Formula & Case & Theory & Remark & Result \\
\hline
tetragonal (P42/nmc) HfO2 with Pb on 9.38% of the cation sites and compensating vacancies on 4.69% of the O sites & stress-free, one quasi-random Hf29Pb3O61 cell & r²SCAN+rVV10 & the tetragonal cell is distorted, and is tetragonal only on average & average Z*$_{Born}$(Pb) 3.45 e; average Z*$_{Born}$(Hf) 5.24 e; average Z*$_{Born}$(O) -2.66 e \\
lead-doped ZrO$_{2}$ in the polar Pca2_1 phase, Pb on 3.12% of cation sites with compensating V_O on 1.56% of O sites & stress-free, one quasi-random Zr31PbO63 cell & r²SCAN+rVV10 & - & average Z*$_{Born}$(Pb) 3.40 e; average Z*$_{Born}$(Zr) 5.38 e; average Z*$_{Born}$(O) -2.70 e \\
Pb-doped m-HfO$_{2}$ (P21/c), 6.25 cat% Pb, with 3.12% compensating O vacancies & stress-free, one quasi-random Hf30Pb2O62 cell & r²SCAN+rVV10 & - & average Z*$_{Born}$(Pb) 3.28 e; average Z*$_{Born}$(Hf) 5.15 e; average Z*$_{Born}$(O) -2.60 e \\